DFT results

DFT (r2SCAN) gives Ba₂F₂O₂ (space group C2/m) a density of 5.28 g/cm³, an energy above competing phases of 20 meV/atom and a cohesive energy of 5.03 eV/atom. r2SCAN+rVV10 predicts that Rb₂Te₂ (space group P6̄2m) has a density of 3.79 g/cm³, an energy above competing phases of 31 meV/atom and a cohesive energy of 2.67 eV/atom. DFT-PBE predicts that LiAg2HS2 (space group R3m) has a density of 4.38 g/cm³, an energy above competing phases of 87 meV/atom, a cohesive energy of 2.84 eV/atom and a states at Fermi level of 0.01 per eV per atom. DFT (r2SCAN) gives FeIr₂Nb (space group P4/mmm) a density of 15.17 g/cm³, an energy above competing phases of 102 meV/atom, a cohesive energy of 6.72 eV/atom and a states at Fermi level of 0.60 per eV per atom. r2SCAN+rVV10 gives BrCs₂I₃ (space group C2/m) a density of 4.55 g/cm³, an energy above competing phases of 63 meV/atom and a cohesive energy of 2.49 eV/atom. DFT-PBEsol gives O₃STi₂ (space group C2) a density of 3.41 g/cm³. DFT (r2SCAN) predicts that Fe₂Se₃ (space group Cc) has a density of 4.74 g/cm³ and a cohesive energy of 3.70 eV/atom. DFT (r2SCAN) predicts that PtSnTh (space group Pnma) has a density of 12.90 g/cm³, an energy above competing phases of 135 meV/atom, a cohesive energy of 5.98 eV/atom and a states at Fermi level of 0.36 per eV per atom. DFT (r2SCAN) gives Al8C3N4 (space group R-3m) a density of 3.10 g/cm³, an energy above competing phases of 115 meV/atom, a cohesive energy of 5.57 eV/atom and a states at Fermi level of 0.09 per eV per atom. Experimentally, it has a density of 3.05 g/cm³. r2SCAN+rVV10 gives F₆KP (space group R3̄) a density of 3.09 g/cm³, an energy above competing phases of -204 meV/atom and a cohesive energy of 4.29 eV/atom. Experimentally, F6KP (phase not stated) has a density of 2.55 g/cm³ (298 K). r2SCAN+rVV10 gives P₂Se₆Sn₂ (space group R3̄) a density of 4.71 g/cm³, an energy above competing phases of 48 meV/atom and a cohesive energy of 3.28 eV/atom. Experiment gives P2Se6Sn2 (phase not stated) a density of 5.08 g/cm³ (monoclinic). rev-vdW-DF2 gives Be₂Br₆Mg (space group Pmm2) a density of 3.66 g/cm³ and an energy above competing phases of 58 meV/atom. DFT (r2SCAN) predicts that CuSi₂Y (space group Cmcm) has a density of 5.14 g/cm³, an energy above competing phases of 52 meV/atom, a cohesive energy of 4.95 eV/atom and a states at Fermi level of 0.18 per eV per atom. DFT (r2SCAN) gives B₂Co₂Tb (space group I4/mmm) a density of 8.41 g/cm³, an energy above competing phases of -46 meV/atom and a states at Fermi level of 0.28 per eV per atom. r2SCAN+rVV10 predicts that AcClF₄Sr (space group R3m) has a density of 5.75 g/cm³ and a cohesive energy of 5.67 eV/atom. DFT (r2SCAN) gives S₄ScZr₂ (space group P4/mmm) a density of 4.29 g/cm³, a cohesive energy of 5.75 eV/atom and a states at Fermi level of 0.36 per eV per atom. r2SCAN+rVV10 gives CsTlC4 (space group Immm) a density of 4.82 g/cm³, an energy above competing phases of 58 meV/atom, a cohesive energy of 5.71 eV/atom and a states at Fermi level of 0.36 per eV per atom. r2SCAN+rVV10 predicts that BaCd2P2 (space group P-3m1) has a density of 5.56 g/cm³ and a cohesive energy of 3.15 eV/atom. DFT (r2SCAN) gives K₂O₅Si₂ (space group Cc) a density of 2.58 g/cm³, an energy above competing phases of -17 meV/atom and a cohesive energy of 5.54 eV/atom. When K2O5Si2 (phase not stated) is measured, the density is 2.456 g/cm³ (298 K). DFT (r2SCAN) predicts that ScZr₅ (space group P6̄2m) has a density of 5.89 g/cm³, an energy above competing phases of 13 meV/atom, a cohesive energy of 5.42 eV/atom and a states at Fermi level of 0.63 per eV per atom. DFT (r2SCAN) predicts that Al₄Ge₂KNa (space group P4/nmm) has a density of 3.00 g/cm³, a cohesive energy of 3.16 eV/atom and a states at Fermi level of 0.236 per eV per atom. DFT (r2SCAN) predicts that Cs2S2O7 (space group Cm) has a density of 3.01 g/cm³ and a cohesive energy of 4.25 eV/atom. r2SCAN+D4 predicts that Bi₂IO₄Y (space group P4/mmm) has a density of 7.92 g/cm³ and an energy above competing phases of -63 meV/atom. r2SCAN+rVV10 predicts that BiSc (space group P6₃/mmc) has a density of 7.73 g/cm³, an energy above competing phases of -187 meV/atom, a cohesive energy of 4.24 eV/atom and a states at Fermi level of 0.20 per eV per atom.